Within HSE06 on r²SCAN geometries, an O atom (bonded to 1 Ga and 2 Zn; 2.69 Å from the defect) at interstitial H (charge -1; as H on metal; nearest metals Zn at 1.6 Å, Zn at 1.7 Å, Zn at 2.5 Å, Zn at 2.9 Å and Zn at 3.1 Å) in a-InGaZnO4 at a low density of 5.53 g/cm³ (remark: such values missed their lab check; a learned potential made the glass; usually not the lowest form at this charge; includes a lasting rearrangement of the glass; the sign means little, as η is near 1) is found to have a quadrupole coupling C_Q of ¹⁷O of 4.86 MHz.
wurtzite AlN with Sr on 12.5% of the cation sites and Zr on 12.5% of the cation sites (stress-free, one quasi-random Al36Sr6Zr6N48 cell, single domain) was studied in r²SCAN+rVV10, where its clamped-ion piezoelectric constant e33 equals -0.54 C/m², its internal-strain part of the piezoelectric constant e33 equals 1.92 C/m² and its clamped-ion elastic constant C33 equals 388 GPa.
interstitial H near the interfaces of the Hf0.5Zr0.5O2/SiO2/Si(001) structure (2.0 Å into the amorphous Hf0.5Zr0.5O2 from interface 3, the second interface of SiO2 with Hf0.5Zr0.5O2, bonded to 1 O at charge +1, bonded to 1 Hf + 1 Zr at charge -1, Fermi level at the VBM of Si, against H2 molecules) was studied in HISS (remark: one site in one model; its depth differs with its charge; not checked against measurements), where its formation energy (charge -1) equals 1.00 eV.
An O atom (bonded to 1 In, 1 Ga and 2 Zn at 1.91 to 2.36 Å) in amorphous In-Ga-Zn-O (In:Ga:Zn = 1:1:2) (defect-free, quenched sample 3) was studied in HSE06 on r²SCAN geometries (remark: such values missed their lab check; a learned potential made the glass; the sign means little, as η is near 1), where its quadrupole coupling C_Q of ¹⁷O equals 3.54 MHz.
Within LDA, ZrO2:Y (Pca2₁, 6.25% cation-site substitution, 1.56% of O sites vacant for charge balance) ((001) film at +2% biaxial strain, one quasi-random Zr30Y2O63 cell) (remark: not checked against measurements) is found to have a mean static permittivity (at fixed strain) of 26.7, a static permittivity normal to the film (at fixed strain) of 28.2, a mean optical permittivity of 5.40, a static permittivity along the long axis a (at fixed strain) of 22.5, a static permittivity along b (at fixed strain) of 29.5 and a static permittivity along the polar axis c (at fixed strain) of 28.2.
the gas-phase reaction GaH2(OtBu) → GaH + tBuOH was studied in PBE0-D3(BJ), where its magnitude of the transition state's imaginary frequency equals 1458 cm-1, its Ga-H distance in the transition state (breaking bond) equals 1.643 Å, its Ga-O distance in the transition state (breaking bond) equals 1.974 Å and its O-H distance in the transition state (forming bond) equals 1.393 Å.
F substituting for one Ni atom at a depth of 2.1 Å in Al/Ni-terminated NiAl(110) was studied in BEEF-vdW on rescaled rev-vdW-DF2 geometries (remark: the same calculation in rev-vdW-DF2 missed its lab check on pure metals), where its substitution energy (F taken from gaseous HF minus ½ H2, Ni returned to ferromagnetic solid Ni) equals 1.80 eV and its segregation energy (from the like site 4.2 Å deep, negative if this site is favored) equals -0.09 eV.
A Pt atom (bonded to 9 Pt at 2.73 to 2.83 Å; in the electrode's outer plane) in a stack of amorphous ZrO2 MIM capacitor with Pt(111) electrodes was studied in r²SCAN ΔSCF (remark: atoms' shifts narrowly missed their lab check; one small model of the interface), where its core-level Pt 4f binding-energy shift (relative to the mean line inside the electrode) equals -0.19 eV.